Simulation summary

ordered Sc0.25Ga0.25Al0.5N (Cmmm, #65), at a pressure of 16 GPa
functional: r2SCAN meta-GGA
lattice thermal conductivity at 300 K, averaged over x, y and z: 27.27 W/mK
mean κ_lat of the monoisotopic crystal at T = 300 K: 27.52 W/mK